Calculated properties

Calculations on a tin atom occupying a carbon lattice site (Sn_C) in Si2CN4 in Aea2 with DD-RSH-CAM (remark: this charge state isn't settled) yield a nearest-neighbor Sn-N distance (charge state 0) of 1.83 Å, an off-center displacement of Sn (charge state 0) of 0.45 Å, a nearest-neighbor Sn-N distance (charge state -1) of 1.91 Å, an off-center displacement of Sn (charge state -1) of 0.81 Å, a nearest-neighbor Sn-N distance (charge state -2) of 1.96 Å and an off-center displacement of Sn (charge state -2) of 1.42 Å.